Computed values

PBEsol predicts that CsLiMgS2 (C2/m) has a formation energy of -1.4 eV per atom.

r2SCAN predicts that dimagnesium silicide (Fm-3m) (+2% biaxial strain in the (111) plane) has an energy relative to the unstrained cell of 7.123 meV/atom and a mean in-plane stress, positive in tension of 2.603 GPa.